DFT results

When a (100) film of MgZn2Te3 (about 11 Å thick ({110} on the underlying cubic axes)) is calculated with HSE06 hybrid DFT, the calculated band-gap energy is 2.82 eV.